Calculated properties

r2SCAN+rVV10 predicts that the band of the antisymmetric N-C stretch of CH3 bonded to N (mixed with the rock of CH3 bonded to N; the lower in wavenumber of 2 such; one mode per cell) at the reacting site after the step O-SiMe3* + ZrCp(NMe2)3 → O-Zr(C5H5)(NMe2)2* + SiMe3(NMe2) (earlier: SiMe3(NMe2) binds at O-H and loses NMe2 as HNMe2) on α-cristobalite SiO₂(101) surface with 4.9 single silanol groups per nm² (computational cell 1.6 nm² in area) (remark: such values missed their lab check in r2SCAN+rVV10; the product may have lower forms) has a harmonic frequency of 1133 cm^-1.